the Wannier-Mott model (on r2SCAN's masses and permittivity) gives Li2CaC in Fm-3m, no. 225 a Wannier-Mott exciton radius of 64.2 Å and an excitonic binding energy EB from the Mott–Wannier model of 0.010 eV. the Wannier-Mott model (on r2SCAN's masses and permittivity) predicts that CsLi2As in Pmmn, no. 59 has a Wannier-Mott exciton radius of 17.0 Å and an excitonic binding energy EB from the Mott–Wannier model of 0.077 eV. the Wannier-Mott model (on r2SCAN's masses and permittivity) gives sodium zinc antimonide in Pnma, no. 62 a Wannier-Mott exciton radius of 56.3 Å and an excitonic binding energy EB from the Mott–Wannier model of 0.010 eV. the Wannier-Mott model (on r2SCAN's masses and permittivity) predicts that mercury indium sulfide in Fd-3m, no. 227 has a Wannier-Mott exciton radius of 48.1 Å and an excitonic binding energy EB from the Mott–Wannier model of 0.019 eV. the Wannier-Mott model (on r2SCAN's masses and permittivity) gives CuGaGeSiAs4 in I-4, no. 82 a Wannier-Mott exciton radius of 233.6 Å and an excitonic binding energy EB from the Mott–Wannier model of 0.002 eV. the Wannier-Mott model (on r2SCAN's masses and permittivity) predicts that zinc hydroxyfluoride in Pnma, no. 62 has a Wannier-Mott exciton radius of 4.3 Å and an excitonic binding energy EB from the Mott–Wannier model of 0.609 eV. the Wannier-Mott model (on r2SCAN's masses and permittivity) gives InAlS3 in Cc a Wannier-Mott exciton radius of 11.7 Å and an excitonic binding energy EB from the Mott–Wannier model of 0.120 eV. the Wannier-Mott model (on r2SCAN's masses and permittivity) gives ThGeTe4 in Cmc21 a Wannier-Mott exciton radius of 26.4 Å and an excitonic binding energy EB from the Mott–Wannier model of 0.025 eV. the Wannier-Mott model (on r2SCAN's masses and permittivity) gives Li2HgSnTe4 in I-4 a Wannier-Mott exciton radius of 25.6 Å and an excitonic binding energy EB from the Mott–Wannier model of 0.039 eV. the Wannier-Mott model (on r2SCAN's masses and permittivity) gives SbSeBr in P3m1 a Wannier-Mott exciton radius of 14.8 Å and an excitonic binding energy EB from the Mott–Wannier model of 0.054 eV. the Wannier-Mott model (on r2SCAN's masses and permittivity) predicts that Ag2CuAuI4 in I-4, no. 82 has a Wannier-Mott exciton radius of 27.0 Å and an excitonic binding energy EB from the Mott–Wannier model of 0.046 eV. the Wannier-Mott model (on r2SCAN's masses and permittivity) predicts that lithium borocarbide in P63/mmc, no. 194 has a Wannier-Mott exciton radius of 50.5 Å and an excitonic binding energy EB from the Mott–Wannier model of 0.014 eV. the Wannier-Mott model (on r2SCAN's masses and permittivity) predicts that cadmium(II) bromide in Cmcm, no. 63 has a Wannier-Mott exciton radius of 8.6 Å and an excitonic binding energy EB from the Mott–Wannier model of 0.227 eV. the Wannier-Mott model (on r2SCAN's masses and permittivity) gives K4ZnAs2 in R-3m, no. 166 a Wannier-Mott exciton radius of 9.8 Å and an excitonic binding energy EB from the Mott–Wannier model of 0.165 eV. the Wannier-Mott model (on r2SCAN's masses and permittivity) gives CsCuZnS2 in I-4m2, no. 119 a Wannier-Mott exciton radius of 12.6 Å and an excitonic binding energy EB from the Mott–Wannier model of 0.110 eV. the Wannier-Mott model (on r2SCAN's masses and permittivity) gives MgAl2Se4 in Fd-3m a Wannier-Mott exciton radius of 15.5 Å and an excitonic binding energy EB from the Mott–Wannier model of 0.077 eV.